* the aqueous conversion of [VO(C2O4)(OH)(H2O)2] (distorted octahedral, singlet, ligand bound by 2 carboxyl O) to [VO2(C2HO4)(H2O)2] (octahedral, singlet, ligand bound by 2 carboxyl O, protonated at carboxyl O), balanced by liquid water; ligand, in any protonation state: oxalate: r²SCAN-D4/SMD//B3LYP-D4 with no outer waters (remark: not checked against measurements) standard Gibbs energy change at 25 °C 22.3 kJ mol⁻¹
* reactant complex of the gas-phase insertion Al(CH3CH(CH3)O)(CH3)2 + SiCl2 → Al(CH3CH(CH3)O)(SiCl2CH3)(CH3), singlet: ωB97X-D3(BJ) ΔS with respect to the free reactants at 298 K and 1 bar -196.2 J/(mol K), Al–Cl distance for the extra bond between the two reactants 2.19 Å, Mayer bond order of the additional Al–Cl bond between the two reactants 0.81, sum of Hirshfeld atomic charges Σq over the fragment from reactant 1 0.12 e
* one W atom on free-standing monolayer 1H-MoS2 with two S vacancies, one in each face and as close as they can be, at 6% biaxial tension: rev-vdW-DF2 on r²SCAN+rVV10 geometries (remark: not checked against measurements) ΔE‡ for passage through the sheet, relative to the landing site 1.05 eV
* scission of SiFN(CH₃)₂* into SiN(CH₃)₂* and F* on Si-terminated MnP-type RhSi(011) (cell axes ordered b < a < c): rev-vdW-DF2 (remark: not checked against measurements) surface reaction energy ΔE, each adsorbate in its own cell 0.40 eV